DFT results

Task: estimate the r²SCAN+SOC result for HfAu5 (100) [#12] (13.2 Å slab).
Answer: electronic density of states near the Fermi level (within about 0.2 eV) 0.421 states/eV per atom